{"formula": "pristine Mo(110)", "case": "surface Mo atom (bonded to H and 10 Mo, and to 2 C of the adsorbate; 0.1 Å above the adsorbate-free surface's top heavy atom) beside reacted GaEt3 (split into C4H10Ga (on Mo) and C2H5 (on Mo)), at a coverage of 0.89/nm²", "xc": "r2SCAN ΔSCF on r2SCAN+rVV10 geometries", "remark": "its lab check passed, but had no case like this; other products may be lower", "Mo 3d5/2 XPS peak position on a Fermi-referenced binding-energy scale calibrated with one measured line [eV]": 227.86, "Mo 3d5/2 relative binding energy (substrate line set to zero) [eV]": -0.03, "initial-state component of the Mo 3d5/2 binding energy shift with respect to the substrate line [eV]": 0.04, "Mo 3d5/2 XPS shift due to final-state effects, measured from the substrate's own peak [eV]": -0.07}